Computed values

1. individual W adatom on the bare Ta-terminated (0001) face of θ-phase TaN, unreacted with the surface: DFT (PBEsol) (remark: the same calculation in r2SCAN+rVV10 missed its lab check) binding energy relative to the free atom (positive = bound) 7.17 eV
2. W adatom on bare ZrN(100), unreacted with the surface: DFT (PBEsol) (remark: the same calculation in r2SCAN+rVV10 missed its lab check) binding energy relative to the free atom (positive = bound) 4.79 eV
3. single silver adatom on bare TiN(111) ending in Ti, unreacted with the surface: RPBE (remark: the same calculation in r2SCAN+rVV10 missed its lab check; the program warned about an electronic state; the slab's magnetism may be an artefact) binding energy relative to the free atom (positive = bound) 2.50 eV
4. single Mo atom adsorbed on monolayer WS2, unreacted with the surface: r2SCAN+rVV10 (remark: this method missed its lab check) binding energy relative to the free atom (positive = bound) 0.81 eV
5. Al monomer on Cu(111), unreacted with the surface: r2SCAN+rVV10 (remark: this method missed its lab check) binding energy relative to the free atom (positive = bound) 3.33 eV
6. single W adatom on bare bixbyite In2O3(111), including any reaction with the surface: rev-vdW-DF2 (remark: the same calculation in r2SCAN+rVV10 missed its lab check; it reacts with the surface, and a lower structure may well be missing) binding energy relative to the free atom (positive = bound) 8.18 eV
7. single Ta adatom on monolayer h-BN, unreacted with the surface: HSE06+D3(BJ)//r2SCAN+rVV10 (remark: the same calculation in r2SCAN+rVV10 missed its lab check) binding energy relative to the free atom (positive = bound) 0.64 eV
8. single Ir atom adsorbed on monolayer MoS2, unreacted with the surface: rev-vdW-DF2 (remark: the same calculation in r2SCAN+rVV10 missed its lab check) binding energy relative to the free atom (positive = bound) 3.45 eV